Computed values

With r2SCAN+rVV10, we obtain for AlSiTe3 (P-31m) a density ρ of 4.99 g cm⁻³, an energy above the convex hull of competing phases of -15 meV atom⁻¹ and a cohesive energy E_c of 3.54 eV per atom.

With r2SCAN, we obtain for Al6Sr5O14 (Cmc21) a formation energy of -3.3 eV per atom.

Calculations on ordered In0.5GaAl0.5O3 (Pna21) with r2SCAN yield a shear modulus of 54 GPa and a Young's modulus of 140 GPa.

Calculations on antiperovskite BiCa3N with r2SCANh yield a formation energy of -1.2 eV per atom.

With r2SCAN+rVV10, we obtain for a (001) slab of FeMn3 (Pmmm) a surface formation energy of 2.0 J/m2.

Calculations on ZnBa3O4 (R-3c) with HSE06 yield a calculated bandgap of 3.5 eV.

With r2SCAN+rVV10, we obtain for In2CuBa8 (C2/m) a B_0 of 15 GPa.

Calculations on MgLiGe (C2/c) (NM calculation) with r2SCAN yield a formation energy of -0.3 eV per atom.

Calculations on Zn4KSbO7 (P63mc) with HSE06 yield a calculated bandgap of 2.9 eV.

Calculations on 2H-AgFeO2 (P63/mmc) with r2SCAN+U yield a magnetization M of 0.0 μB per atom.

With r2SCAN, we obtain for Pd5Te6 (C2/m) a hyperbolic bandwidth of 0.00 eV, a chroma C* of 12, a L* of 91, a CIE a* of -2, a colour coordinate b* of 12 and a minimum plasma frequency over polarization directions of 4.39 eV.

With Boltzmann equation in r2SCAN, we obtain for Cu3AsSe4 (I-42m) (remark: without scattering by electrons) a lattice thermal conductivity anisotropy ratio κ_max/κ_min at 300 K (BTE, r2SCAN) of 1.23, a smallest eigenvalue of the κ_L tensor at 300 K (r2SCAN-BTE) of 3.64 W/(m K), an orientation-averaged phonon thermal conductivity at 300 K from r²SCAN Boltzmann transport calculations of 4.21 W/(m K) and an average lattice thermal conductivity at 300 K for a grain size of 20 nm (r2SCAN) of 1.4 W/(m K). Measurements on it find a thermal conductivity of 1.9 W/(m K) (300 K).